Calculated properties

| Crystal | System | Theory | Computed band gap E_g [eV] |
|---|---|---|---|
| MoWO₆ | two-dimensional (2D) nanosheet | HSEsol | 2.48 |